DFT results

WC predicts that CoNiB2 [Amm2] has an average DOS within approximately ±0.4 eV of the Fermi level of 0.479 states/eV per atom.

EAM (force field) predicts that an AuAg3(110) slab [Cmcm] (thickness t = 9.9 Å) has a surface energy per unit area of 1.42 J/m².

DFT-r2SCAN predicts that a neutral zirconium vacancy in a sheet of ZrTiI4 (36-atom supercell) has an E_vac − E_CBM of 3.93 eV.

PBEsol+DMFT gives L12 VPd3 a maximum long-time d-shell magnetic moment in the paramagnetic phase of 1.715 μB and a largest instantaneous d-shell magnetic moment of 2.435 μB.

DFT-r2SCAN predicts that a (110) film of Ba2MgAu (~8 Å thick, indexed on the ordered crystal's axes, outermost Au replaced by Ni) has an average DOS within approximately ±0.2 eV of the Fermi level of 1.022 states/eV per atom.

N12 predicts that a ScZrTi2P2(100) slab [I4mm] (thickness t = 5.5 Å) has an electron work function of 3.26 eV.

DFT-r2SCAN predicts that Y4Ni3PdAs4 [Pmm2] has a ΔHf of -1.21 eV atom⁻¹.

DFT-r2SCAN predicts that Co2AgAl2 [R3m] has a largest on-site spin moment of 1.657 μB.

DFT-HSE06 gives a neutral tungsten antisite on the rhodium site in W2Rh3Co3 [P-6m2] (24-atom supercell) an average DOS within approximately ±0.4 eV of the Fermi level of 0.374 states/eV per atom, a spin polarization ratio near the Fermi energy of 1.34 %, a total spin moment ms of the cell of 14.24 μB and a largest on-site spin moment of 2.022 μB.

DFT-PBEsol predicts that Zn substituting for Al (site 2 of 3) in Ba7Al10 [R-3m] (1 in 20) has an average DOS within approximately ±0.4 eV of the Fermi level of 0.524 states/eV per atom.

PET-MAD-S 1.6 (machine-learned potential) gives Mo2Rh2Pt5 [C2/m] a bulk modulus of 245 GPa.

SevenNet-0 (machine-learned potential) gives a gallium substitutional on silicon (site 3 of 3) in Y2Ir3Si5 [C2/c] (sublattice concentration 1/20) a substitutional energy of 0.51 eV.

DFT-PBEsol predicts that Cs4Na2Li2TeSe3 [Fmm2] has a me* of 0.24 m_0.

DFT (LDA) gives a neutral hydrogen interstitial in Tl3OAt [P6_3/mmc] (vs. pure elements, 30 atoms/cell) (remark: doubtful: it includes the strain energy of another functional's geometry) a formation energy E_f of 1.71 eV.

DFT-r2SCAN predicts that a neutral gallium vacancy (6-fold site) in Sr3Ni3Ga4 [R3m] (vs. pure elements, 30 atoms/cell) has a formation energy E_f of 1.98 eV.

DFT-r2SCAN gives YSc5SiSe3S2 [Cm] an average DOS within approximately ±0.4 eV of the Fermi level of 0.441 states/eV per atom.